[TASK] oxygen vacancy near the a-La₂O₃/a-SiO₂ interface, d = 0.5 Å from interface 1 into a-La₂O₃, first shell 2 La / 1 Si (remark: one site in one model; shallow levels aren't counted; a nearby site is lower; a lower state of another sort isn't counted; a lower structure may be missing): stable defect charge at EF − EV = 0, with EV that of a-La₂O₃ = 2 e, stable defect charge for the Fermi level at the bottom of the conduction band of amorphous La₂O₃ = 0.00 e